Calculated properties

Compound & Symmetry & System & Functional & Remark & Result \\
\hline
RuW3Ni2Co2Al8 & Fmmm & - & PBEsol & - & DOS within ~0.4 eV of E$_{F}$ 0.639 states/eV per atom; modulus of rigidity (Hill average) 63.10 GPa; Hill-averaged Young's modulus 170.3 GPa; Hill-averaged Poisson ratio 0.349; polycrystalline longitudinal sound velocity 5.577 km/s; shear sound speed (polycrystalline) 2.683 km/s \\
SmAuGe & Cmc21 & - & HSE06 & - & DOS within ~0.4 eV of E$_{F}$ 0.536 states/eV per atom; largest atomic spin magnetic moment 5.290 μB \\
tetragonal Sn$_{3}$CoNi$_{12}$ & P4/mmm & - & r²SCAN & - & DOS within ~0.4 eV of E$_{F}$ 0.807 states/eV per atom; spin polarisation in the vicinity of the Fermi level -41.67 %; largest atomic spin magnetic moment 2.169 μB \\
ZrTi2SnSe8 & P2 & - & rev-vdW-DF2 & - & DOS within ~0.4 eV of E$_{F}$ 0.328 states/eV per atom \\
monoclinic TaPt$_{3}$Se$_{8}$ & C2/m & 2 GPa & LDA & - & DOS within ~0.4 eV of E$_{F}$ 0.342 states/eV per atom \\
Ni2GaS3 & Cm & Cm order & WC & - & DOS within ~0.4 eV of E$_{F}$ 0.517 states/eV per atom \\
Ca1 Ga1 O8 P2 & C2/m, monoclinic & same cell size and shape as BaGaP2O8 & PBEsol & - & DOS within ~0.4 eV of E$_{F}$ 0.670 states/eV per atom \\
NbW2AlC2 & P63/mmc & - & PBEsol & doubtful: the average over energy may be far from the value at the Fermi level itself, and can even change the other way & DOS within ~0.4 eV of E$_{F}$ 0.510 states/eV per atom \\
orthorhombic SrPbSi & Pnma & - & r²SCAN & - & DOS within ~0.4 eV of E$_{F}$ 0.484 states/eV per atom \\
cubic niobium ditelluride & Pa$\bar{3}$ & - & r²SCAN+D3(BJ) & - & DOS within ~0.4 eV of E$_{F}$ 1.231 states/eV per atom; structural energy difference relative to the C2/m form 406.4 meV atom⁻¹ \\
trigonal Nb$_{2}$Sn$_{3}$SSe$_{9}$ & P3m1 & biaxial ε$_{∥}$ = +4.5%, (0001) plane & LDA & - & DOS within ~0.4 eV of E$_{F}$ 0.395 states/eV per atom \\
CuZn7 & R-3m & - & vdW-DF2 & - & DOS within ~0.4 eV of E$_{F}$ 0.282 states/eV per atom \\
C4N5S3 & P-1 & +1% uniaxial strain along [010] & HSE06+D3(BJ) & - & DOS within ~0.4 eV of E$_{F}$ 0.151 states/eV per atom \\
Sc2Mo2BC2 & P1 & - & PBEsol & - & DOS within ~0.4 eV of E$_{F}$ 0.477 states/eV per atom \\
rhombohedral tetraarsenic trisulfide & R$\bar{3}$m & - & LDA & - & DOS within ~0.4 eV of E$_{F}$ 0.090 states/eV per atom \\
orthorhombic LuPdAl & Pnma & uniaxially strained by +3% along [001] & PBEsol & - & DOS within ~0.4 eV of E$_{F}$ 0.483 states/eV per atom; strain energy E$_{s}$ 4.185 meV atom⁻¹; uniaxial stress (+ tensile, − compressive) 2.499 GPa \\
trigonal ReW$_{3}$Se$_{7}$Te & P3m1 & - & r²SCAN+D3(BJ) & - & DOS within ~0.4 eV of E$_{F}$ 0.194 states/eV per atom; modulus of rigidity (Hill average) 35.51 GPa; Hill-averaged Young's modulus 86.17 GPa; C11 175.0 GPa; C12 31.60 GPa; C13 15.43 GPa \\
triclinic C$_{10}$Br$_{22}$ & P$\bar{1}$ & biaxial ε$_{∥}$ = -1.6%, (100) plane & r²SCAN+D3(BJ) & - & DOS within ~0.4 eV of E$_{F}$ 0.162 states/eV per atom; strain energy E$_{s}$ 1.018 meV atom⁻¹; ⟨σ$_{∥}$⟩ (tension positive) -0.375 GPa \\
orthorhombic ScMnGe & Pnma & - & AM05 & not the ground state & DOS within ~0.4 eV of E$_{F}$ 0.927 states/eV per atom; spin polarisation in the vicinity of the Fermi level -21.41 %; largest atomic spin magnetic moment 2.206 μB; structural energy difference relative to the P$\bar{6}$2m form 31.80 meV atom⁻¹ \\
cubic BaTaO$_{3}$ & Pm$\bar{3}$m & - & LDA & - & DOS within ~0.4 eV of E$_{F}$ 0.234 states/eV per atom \\
trigonal NbWSe$_{2}$Te$_{2}$ & P3m1 & biaxial ε$_{∥}$ = -0.5%, (0001) plane & rev-vdW-DF2 & doubtful: the average over energy may be far from the value at the Fermi level itself, and can even change the other way & DOS within ~0.4 eV of E$_{F}$ 0.509 states/eV per atom \\
tetragonal CdHgSe$_{2}$ & P4/mmm & 1 GPa & TM & - & DOS within ~0.4 eV of E$_{F}$ 0.388 states/eV per atom \\
NiSb4Te7 & P-3m1 & at 2 GPa & rev-vdW-DF2 & doubtful: the average over energy may be far from the value at the Fermi level itself, and can even change the other way & DOS within ~0.4 eV of E$_{F}$ 0.468 states/eV per atom \\
orthorhombic MnFeSn & Pnma & biaxial ε$_{∥}$ = -3.6%, (001) plane & PBEsol & - & DOS within ~0.4 eV of E$_{F}$ 0.827 states/eV per atom; spin polarisation in the vicinity of the Fermi level -32.89 %; largest atomic spin magnetic moment 2.610 μB; strain energy E$_{s}$ 31.95 meV atom⁻¹; ⟨σ$_{∥}$⟩ (tension positive) -10.25 GPa \\